Computed values

InGaZnO4 in a low-density amorphous state at 5.24 g/cm³, Ga atom (bonded to 4 O; 3.90 Å from the defect) at an O vacancy holding one H (charge -1; as H on metal; the missing O was bonded to 1 In and 2 Zn; nearest metals In at 1.7 Å, Zn at 1.8 Å, Zn at 1.9 Å, Zn at 2.5 Å and Zn at 3.2 Å) by LAK on r2SCAN geometries (remark: such values missed their lab check; a learned potential made the glass; metals trap two of the electrons, and in HSE06 such forms are almost never as stable as charge +1; the sign means little, as η is near 1) -> quadrupole interaction constant C_Q of the ⁷¹Ga nucleus 15.2 MHz
amorphous phase of In-Ga-Zn-O with 1:2:1 cation stoichiometry, Ga atom (bonded to 4 O at 1.83 to 1.87 Å), pristine structure from quench run 2 by r2SCAN with semicore states (remark: such values missed their lab check; a learned potential made the glass) -> quadrupole interaction constant C_Q of the ⁷¹Ga nucleus -16.1 MHz
amorphous Ga-Zn oxide (Ga:Zn = 5:1), Ga atom (neighbours O at 1.90, 1.92, 1.93, 1.95 and 2.00 Å; nearest metal Ga at 2.89 Å; 2.28 Å from the defect) at an O vacancy (charge +2; the missing O was bonded to 1 Ga and 2 Zn; nearest metals Ga at 2.3 Å, Zn at 2.9 Å, Ga at 2.9 Å, Zn at 2.9 Å and Ga at 3.3 Å) by HSE06 on r2SCAN geometries (remark: such values missed their lab check; a learned potential made the glass) -> quadrupole interaction constant C_Q of the ⁷¹Ga nucleus 25.1 MHz, asymmetry parameter η of the electric field gradient tensor 0.42
amorphous phase of In-Ga-Zn-O with 1:3:2 cation stoichiometry, Ga atom (bonded to 4 O; 3.60 Å from the defect) at an O vacancy holding two H (charge 0; as two H on metals; the missing O was bonded to 2 In and 1 Ga; nearest metals In at 1.8 Å, Ga at 1.8 Å, In at 2.3 Å, Ga at 3.1 Å and Ga at 3.2 Å) by DFT (r2SCAN) (remark: such values missed their lab check; a learned potential made the glass) -> quadrupole interaction constant C_Q of the ⁷¹Ga nucleus -15.7 MHz, asymmetry parameter η of the electric field gradient tensor 0.86
a-InGaO (In:Ga = 1:5), Ga atom (bonded to 4 O at 1.85 to 1.88 Å), pristine structure from quench run 2 by LAK on r2SCAN geometries (remark: such values missed their lab check; a learned potential made the glass) -> quadrupole interaction constant C_Q of the ⁷¹Ga nucleus 13.1 MHz
amorphous phase of In-Ga-Zn-O with 2:3:1 cation stoichiometry, Ga atom (bonded to 4 O; 2.92 Å from the defect) at an O vacancy (charge 0; the missing O was bonded to 2 In and 1 Ga; nearest metals In at 2.2 Å, In at 2.3 Å, Ga at 2.9 Å, In at 3.0 Å and Zn at 3.4 Å) by HSE06 on r2SCAN geometries (remark: such values missed their lab check; a learned potential made the glass; it may ionize in a larger cell) -> quadrupole interaction constant C_Q of the ⁷¹Ga nucleus -22.3 MHz
amorphous In-Ga-Zn oxide (In:Ga:Zn = 1:1:2), Ga atom (bonded to 4 O; 3.40 Å from the defect) at an O vacancy (charge +2; the missing O was bonded to 1 In and 2 Ga; nearest metals In at 2.2 Å, Ga at 3.0 Å, Ga at 3.0 Å, Zn at 3.1 Å and Ga at 3.4 Å) by HSE06 on r2SCAN geometries (remark: such values missed their lab check; a learned potential made the glass) -> quadrupole interaction constant C_Q of the ⁷¹Ga nucleus 6.3 MHz
amorphous phase of In-Ga-Zn-O with 10:1:1 cation stoichiometry, Ga atom (bonded to 4 O; 3.41 Å from the defect) at an O vacancy (charge 0; the missing O was bonded to 4 In; nearest metals In at 1.7 Å, In at 2.3 Å, In at 2.6 Å, In at 2.7 Å and Ga at 3.4 Å) by LAK on r2SCAN geometries (remark: such values missed their lab check; a learned potential made the glass; it may ionize in a larger cell) -> quadrupole interaction constant C_Q of the ⁷¹Ga nucleus 10.0 MHz
amorphous Ga2O3, Ga atom (bonded to 4 O and 1 H; to 5 O without the defect; 1.81 Å from the defect) at an O vacancy holding two H (charge 0; as two H on metals; the missing O was bonded to 3 Ga; nearest metals Ga at 1.8 Å, Ga at 1.8 Å, Ga at 2.5 Å, Ga at 3.1 Å and Ga at 3.5 Å) by HSE06 on r2SCAN geometries (remark: such values missed their lab check; a learned potential made the glass) -> quadrupole interaction constant C_Q of the ⁷¹Ga nucleus -16.5 MHz
amorphous In-Ga-Zn oxide (In:Ga:Zn = 2:2:1), Ga atom (bonded to 4 O at 1.82 to 1.90 Å) (the lower in coupling of 2 such), defect-free, quenched sample 4 by r2SCAN with semicore states (remark: such values missed their lab check; a learned potential made the glass) -> quadrupole interaction constant C_Q of the ⁷¹Ga nucleus -19.7 MHz
amorphous phase of In-Ga-Zn-O with 1:4:1 cation stoichiometry, Ga atom (bonded to 5 O; 3.94 Å from the defect) at interstitial H (charge -1; as H on metal; nearest metals In at 1.9 Å, In at 2.0 Å, Zn at 2.8 Å, In at 2.9 Å and Ga at 3.2 Å) by LAK on r2SCAN geometries (remark: such values missed their lab check; a learned potential made the glass; usually not the lowest form at this charge) -> quadrupole interaction constant C_Q of the ⁷¹Ga nucleus 15.4 MHz
amorphous phase of In-Ga-Zn-O with 1:3:6 cation stoichiometry, Ga atom (bonded to 4 O; 2.83 Å from the defect) at an O vacancy holding one H (charge +1; as H on metal; the missing O was bonded to 1 Ga and 3 Zn; nearest metals Zn at 1.8 Å, Zn at 1.9 Å, Zn at 2.3 Å, Ga at 2.8 Å and Zn at 3.3 Å) by HSE06 on r2SCAN geometries (remark: such values missed their lab check; a learned potential made the glass) -> quadrupole interaction constant C_Q of the ⁷¹Ga nucleus 26.5 MHz